{"formula": "amorphous Si3N4 with 4.3 NH2 and 4.3 NH per 100 Å² of surface", "case": "reaction [C4H11N]* + HfCl4 → [C4H11N]·HfCl4 at a full inhibitor layer of butylamine (bound by BuNH2 → C4H11N*; 1.7 per nm²), less one molecule per cell,, 1.16 nm² supercell, gas pressure 10 Pa", "xc": "transition-state theory on r²SCAN+rVV10", "remark": "not checked against measurements; its edge-sharing tetrahedra may be unusually reactive; one patch of a glass that a learned potential made; the reference layer relaxed to a lower form; the slab has a lower form; with estimated vibrations", "log10 of the site-normalized net reaction rate in s⁻¹ at 150 °C, with competing channels neglected": -19.7, "log10 of the site-normalized net reaction rate in s⁻¹ at 250 °C, with competing channels neglected": -11.9, "log10 of the site-normalized net reaction rate in s⁻¹ at 350 °C, with competing channels neglected": -6.8}
{"formula": "Ru(0001) (clean surface)", "case": "reaction [C4H9S]* + Ru(PhEt)(Et-chd) → [C4H9S]Ru(PhEt)* + Et-chd (Ru(PhEt)(Et-chd) = (1-ethyl-1,4-cyclohexadiene)(ethylbenzene)ruthenium) at a full inhibitor layer of butanethiol (bound by BuSH → C4H9S* + ½ H2; 5.7 per nm²), 1.57 nm² supercell, gas pressure 10 Pa", "xc": "transition-state theory on optB88-vdW//r²SCAN+rVV10", "remark": "not checked against measurements; from a constrained structure, not a true saddle; its electronic state is in doubt; the final products' energy is unknown; with estimated vibrations", "log10 of the site-normalized net reaction rate in s⁻¹ at 150 °C, with competing channels neglected": -76.5, "log10 of the site-normalized net reaction rate in s⁻¹ at 250 °C, with competing channels neglected": -62.0, "log10 of the site-normalized net reaction rate in s⁻¹ at 350 °C, with competing channels neglected": -52.0}
{"formula": "bare TiN(100) surface", "case": "reaction MoO2Cl2 → MoO2Cl* + Cl* at a full inhibitor layer of bis(dimethylamino)dimethylsilane (bound by SiMe2(NMe2)2 → SiC4H12N* + C2H6N*; 1.1 per nm²), 1.78 nm² supercell, gas pressure 10 Pa", "xc": "transition-state theory on r²SCAN+rVV10", "remark": "not checked against measurements; from a constrained structure, not a true saddle; the product can fall back, so it assumes a further step that takes 1 s; with estimated vibrations", "log10 of the site-normalized net reaction rate in s⁻¹ at 250 °C, with competing channels neglected": 1.0, "log10 of the site-normalized net reaction rate in s⁻¹ at 400 °C, with competing channels neglected": 1.0, "log10 of the site-normalized net reaction rate in s⁻¹ at 550 °C, with competing channels neglected": 1.0}
{"formula": "methylated amorphous SiO2 (a model of SiOCH), with 2.8 Si-CH3 and 1.4 OH per nm², carrying the product of Ru(chd)(CO)3 → Ru(chd)(CO)2* + CO", "case": "reaction Ru(chd)(CO)2* + H2 → Ru(chd)(CO)2(H2) (which leaves the surface), 1.45 nm² supercell, gas pressure 10 Pa", "xc": "transition-state theory on HSE06-D3(BJ)//r²SCAN+rVV10", "remark": "not checked against measurements; one patch of a glass that a learned potential made; the slab may have a lower form", "log10 of the site-normalized net reaction rate in s⁻¹ at 150 °C, with competing channels neglected": 1.2, "log10 of the site-normalized net reaction rate in s⁻¹ at 250 °C, with competing channels neglected": 1.8, "log10 of the site-normalized net reaction rate in s⁻¹ at 350 °C, with competing channels neglected": 2.3, "log10 of the site-normalized net reaction rate in s⁻¹ at 450 °C, with competing channels neglected": 2.7}
{"formula": "bare W(110)", "case": "reaction Hf(NEtMe)4 → Hf(NEtMe)3* + NEtMe* (Hf(NEtMe)4 = tetrakis(ethylmethylamido)hafnium) at a full inhibitor layer of acetic acid (bound by AcOH → C2H3O2* + ½ H2; 7.4 per nm²), 1.48 nm² cell, gas at 10 Pa", "xc": "transition-state theory on r²SCAN+rVV10", "remark": "not checked against measurements; a surface atom is drawn up, over an unknown barrier; from a constrained structure, not a true saddle; the final products' energy is unknown; the inhibitors move aside, over an unknown barrier; with estimated vibrations", "log10 of the site-normalized net reaction rate in s⁻¹ at 150 °C, with competing channels neglected": -86.3, "log10 of the site-normalized net reaction rate in s⁻¹ at 250 °C, with competing channels neglected": -71.2, "log10 of the site-normalized net reaction rate in s⁻¹ at 350 °C, with competing channels neglected": -60.9}
{"formula": "a-Al2O3 with an OH site density of 7.2 sites/nm²", "case": "reaction O-[C3H9Si]* + Mo(NMe2)4 → O-Mo(NMe2)3* + [C3H9Si]NMe2 (Mo(NMe2)4 = tetrakis(dimethylamido)molybdenum) at a full inhibitor layer of (dimethylamino)trimethylsilane (bound by SiMe3(NMe2) + H* → SiC3H9* + C2H7N; 2.7 per nm²), 1.11 nm² supercell, gas pressure 10 Pa", "xc": "transition-state theory on rev-vdW-DF2//r²SCAN+rVV10", "remark": "not checked against measurements; one patch of a glass that a learned potential made; the slab has a lower form; with estimated vibrations", "log10 of the site-normalized net reaction rate in s⁻¹ at 150 °C, with competing channels neglected": -27.9, "log10 of the site-normalized net reaction rate in s⁻¹ at 250 °C, with competing channels neglected": -23.6, "log10 of the site-normalized net reaction rate in s⁻¹ at 350 °C, with competing channels neglected": -20.6}
{"formula": "amorphous HfO2 with 6.7 OH per nm²", "case": "reaction [C6H6N]* + HfCp2Me2 → Me* + [C6H6N]Hf(C5H5)2Me (HfCp2Me2 = bis(cyclopentadienyl)dimethylhafnium) at a full inhibitor layer of aniline (bound by aniline + OH* → C6H6N* + H2O; 4.2 per nm²), 1.19 nm² cell, gas at 10 Pa", "xc": "transition-state theory on r²SCAN+rVV10", "remark": "not checked against measurements; one patch of a glass that a learned potential made; with estimated vibrations", "log10 of the site-normalized net reaction rate in s⁻¹ at 150 °C, with competing channels neglected": -23.9, "log10 of the site-normalized net reaction rate in s⁻¹ at 250 °C, with competing channels neglected": -19.8, "log10 of the site-normalized net reaction rate in s⁻¹ at 350 °C, with competing channels neglected": -17.0}
{"formula": "hydroxylated monoclinic ZrO2(-111) with 4.5 bridging OH nm⁻²", "case": "reaction MoCl5 → MoCl4* + Cl*, 1.33 nm² supercell, gas pressure 10 Pa", "xc": "transition-state theory on ωB97M-V//r²SCAN+rVV10", "remark": "r2SCAN+rVV10 missed its lab check on sticking probabilities; an unconfirmed saddle; includes a rearrangement of the surface; other bonds change too; the product can fall back, so it assumes a further step that takes 1 s; the saddle may be that of another motion; with estimated vibrations", "log10 of the site-normalized net reaction rate in s⁻¹ at 150 °C, with competing channels neglected": 4.1, "log10 of the site-normalized net reaction rate in s⁻¹ at 250 °C, with competing channels neglected": 3.6, "log10 of the site-normalized net reaction rate in s⁻¹ at 350 °C, with competing channels neglected": 3.0, "log10 of the site-normalized net reaction rate in s⁻¹ at 450 °C, with competing channels neglected": 2.6}
{"formula": "a-Si2N2O with mixed termination (1.7 NH2 + 3.4 OH + 3.4 NH per nm²)", "case": "reaction OH* + BuSH → SBu* + H2O (BuSH = butanethiol), 1.18 nm² supercell, gas pressure 10 Pa", "xc": "transition-state theory on ωB97M-V//r²SCAN+rVV10", "remark": "r2SCAN+rVV10 missed its lab check on sticking probabilities; its edge-sharing tetrahedra may be unusually reactive; one patch of a glass that a learned potential made; the slab has a lower form; with estimated vibrations", "log10 of the site-normalized net reaction rate in s⁻¹ at 150 °C, with competing channels neglected": -13.5, "log10 of the site-normalized net reaction rate in s⁻¹ at 250 °C, with competing channels neglected": -11.2, "log10 of the site-normalized net reaction rate in s⁻¹ at 350 °C, with competing channels neglected": -9.6, "log10 of the site-normalized net reaction rate in s⁻¹ at 450 °C, with competing channels neglected": -8.5}
{"formula": "Si(100)-(2×1):H with one H per dimer atom", "case": "reaction Si-H* + SiHCl3 → Si-SiHCl2* + HCl, 1.18 nm² supercell, gas pressure 10 Pa", "xc": "transition-state theory on rev-vdW-DF2//r²SCAN+rVV10", "remark": "this method missed its lab check on sticking probabilities; with estimated vibrations", "log10 of the site-normalized net reaction rate in s⁻¹ at 150 °C, with competing channels neglected": -17.5, "log10 of the site-normalized net reaction rate in s⁻¹ at 250 °C, with competing channels neglected": -14.1, "log10 of the site-normalized net reaction rate in s⁻¹ at 350 °C, with competing channels neglected": -11.7, "log10 of the site-normalized net reaction rate in s⁻¹ at 450 °C, with competing channels neglected": -10.0}
{"formula": "Cu(111) (clean surface)", "case": "reaction Ru(tmm)(CO)3 → Ru(tmm)(CO)2* + CO* (Ru(tmm)(CO)3 = tricarbonyl(trimethylenemethane)ruthenium) at a full inhibitor layer of butylamine (bound by BuNH2 → C4H10N* + ½ H2; 6.1 per nm²), less one molecule per cell,, 1.48 nm² supercell, gas pressure 10 Pa", "xc": "transition-state theory on rev-vdW-DF2//r²SCAN+rVV10", "remark": "not checked against measurements; an unconfirmed saddle; the product can fall back, so it assumes a further step that takes 1 s; with estimated vibrations", "log10 of the site-normalized net reaction rate in s⁻¹ at 150 °C, with competing channels neglected": -44.3, "log10 of the site-normalized net reaction rate in s⁻¹ at 250 °C, with competing channels neglected": -38.4, "log10 of the site-normalized net reaction rate in s⁻¹ at 350 °C, with competing channels neglected": -34.3}
{"formula": "a-TiO2 with an OH site density of 4.1 sites/nm²", "case": "reaction O-H* + Hf(NMe2)4 → O-Hf(NMe2)3* + HNMe2 (Hf(NMe2)4 = tetrakis(dimethylamido)hafnium) at a full inhibitor layer of acetylacetone (enol) (bound by Hacac + OH* → C5H7O2* + H2O; 2.0 per nm²), less one molecule per cell,, 1.46 nm² supercell, gas pressure 10 Pa", "xc": "transition-state theory on r²SCAN+rVV10", "remark": "not checked against measurements; one patch of a glass that a learned potential made; with estimated vibrations", "log10 of the site-normalized net reaction rate in s⁻¹ at 150 °C, with competing channels neglected": 4.1, "log10 of the site-normalized net reaction rate in s⁻¹ at 250 °C, with competing channels neglected": 4.0, "log10 of the site-normalized net reaction rate in s⁻¹ at 350 °C, with competing channels neglected": 2.7}